Calculated properties

Within r2SCAN+rVV10, the removal of one surface atom as SiCl2(g) on H-passivated Si(111) (one H per top Si atom) in which 2.6 H/nm² have been swapped for Cl (surface unit cell of 1.15 nm²) (remark: not checked against measurements; an upper bound) is found to have a removal energy (at the easiest site found, with any ligands taken from the surface) of 6.56 eV.
Within r2SCAN+rVV10, the removal of one surface atom as CuCl2(g) on clean Cu(110) surface after uptake of 8.4 Cl atoms/nm² (surface unit cell of 0.72 nm²) (remark: not checked against measurements; an upper bound) is found to have a removal energy (at the easiest site found, with any ligands taken from the surface) of 3.77 eV.
The removal of one surface atom as H2O(g) on initially bare monoclinic HfO2(-111), after adsorbing 10.7 HCl per nm² (1.31 nm² cell) was studied in RPBE//r2SCAN+rVV10 (remark: not checked against measurements; a rebuilt layer, which a real surface needn't reach; an upper bound), where its removal energy (at the easiest site found, with any ligands taken from the surface) equals 0.55 eV.